Simulation summary

HfGeSi4N8 (Pm, no. 6) by PBE -> orientationally averaged effective hole mass (harmonic average) 1.294 m_0
GaTlSeTe (R3m, no. 160), two-dimensional crystal, 2 layers by LDA (remark: doubtful) -> EA 3.9 eV